Calculated properties

Task: estimate the LAK on r2SCAN geometries result for a Zn atom (bonded to 4 O; 3.50 Å from the defect) at interstitial H (charge +1; as a hydroxyl; nearest metals Zn at 2.3 Å, Zn at 2.5 Å, Zn at 2.5 Å, Zn at 2.6 Å and Zn at 2.7 Å) in amorphous Ga-Zn oxide (Ga:Zn = 1:5) (remark: such values missed their lab check; a learned potential made the glass).
Answer: quadrupole coupling C_Q of ⁶⁷Zn -21.6 MHz